Calculated properties

aqueous Si–N bond cleavage by OH⁻ at a Si(NH2)-NH corner site of the Si4(NH)6 cage model of silicon nitride (other corners H-terminated), explicit solvation by 3 further H2O, 1 mol dm⁻³ etchant, by an associative mechanism
functional: LC-ωPBE-D3(BJ)/SMD//B3LYP-D4
remark: this method missed its lab check; the change with temperature is unreliable; ωB97M-V's Si-N barriers are far below those from measured etch rates
log10 k (Eyring, per bond, k in s⁻¹, 80 °C, 1 M etchant): 3.0